Formula & Symmetry & Functional & Highest polar longitudinal frequency [cm-1] \\
\hline
SrBaSi$_{4}$O$_{4}$N$_{4}$ & P1 & r2SCAN & 1090 \\
PSe & P2$_{1}$/c & r2SCAN and r2SCAN+rVV10 & 446 \\
Cu$_{4}$P$_{3}$Se$_{4}$ & P-1 & r2SCAN & 457 \\
BaYAgSe2S & Cmcm & r2SCAN and r2SCAN+rVV10 & 279 \\
Cu$_{3}$In$_{2}$P$_{4}$O$_{16}$ & P2$_{1}$/c & r2SCAN and HSE06 & 1206 \\
BeMgSi$_{2}$P$_{4}$ & I-4 & r2SCAN & 543 \\
MnRb$_{2}$P$_{2}$S$_{6}$ & P2$_{1}$/c & r2SCAN+rVV10 and HSE06 & 643 \\
Fe(C$_{3}$H$_{6}$O)$_{2}$(SCN)$_{2}$ & P-1 & r2SCAN+rVV10 and HSE06 & 3174 \\
ZnTlPO$_{4}$ & P2$_{1}$ & r2SCAN & 1117 \\
InSbS4 & Imma & r2SCAN & 347 \\
chalcopyrite AlCuS$_{2}$ & - & r2SCAN & 492 \\
BeSiAsP & Cc & r2SCAN & 596 \\
FeMg$_{2}$H$_{6}$ & Fm-3m & r2SCAN & 1896 \\
Bi6MoO12 & R-3 & r2SCAN & 682 \\
La$_{2}$O$_{2}$CN$_{2}$ & P6$_{3}$/mmc & r2SCAN & 2189 \\
Rb$_{3}$NbO$_{8}$ & I-42m & r2SCAN & 893 \\
β-AgVO3 & Cm & r2SCAN & 919 \\
Pb$_{3}$As$_{2}$O$_{8}$ & P2$_{1}$/c & r2SCAN & 881 \\
half-Heusler IrTiSb & F-43m & r2SCAN & 264 \\
double perovskite MnCoY$_{2}$O$_{6}$ & - & r2SCAN+U and HSE06 & 686 \\
SrCuScS3 & Cmcm & r2SCAN & 345 \\
Au$_{3}$Sb$_{2}$F$_{18}$ & P2$_{1}$/c & r2SCAN+rVV10 and HSE06 & 702 \\
VCrO$_{3}$ & R-3 & r2SCAN+U and HSE06 & 730 \\
LaZnB5O10 & P21/c & r2SCAN & 1466 \\
Ga5O7(OH) & P63mc & r2SCAN & 3562 \\
BiSeBr & Pnma & r2SCAN and r2SCAN+rVV10 & 196 \\
BeZn$_{4}$S$_{5}$ & I-4m2 & r2SCAN & 581 \\
BiMnNa & P4/nmm & r2SCAN+rVV10 and HSE06 & 198 \\
CaNb2O6 & C2/m & r2SCAN & 898 \\
Zn$_{2}$OSe & I-42d & r2SCAN & 497 \\
Er$_{3}$NdS$_{6}$ & P2$_{1}$/m & r2SCAN & 354 \\
Ba$_{2}$PCl & R-3m & r2SCAN and r2SCAN+rVV10 & 263 \\